Crystal  System  Method  Remark  Integrated IR absorption intensity per cell, polarised along the surface normal [km/mol]
alpha-cristobalite SiO₂ (101) surface carrying 4.9 × 10¹⁴ single silanols/cm²  band of the Zr-O stretch of OH bonded to Zr (one mode per cell) at the reacting site after the step Zr-O-H* + Hf(NMe2)4 → Zr-O-Hf(NMe2)3* + HNMe2 (earlier: ZrCl4 binds at O-H and loses Cl as HCl, then H2O replaces the grafted group's Cl with OH, releasing HCl (three times)), 1.6 nm² surface cell  r²SCAN+rVV10  not checked against measurements; the product may have lower forms; less sure, as it couples to atoms that were held  1.0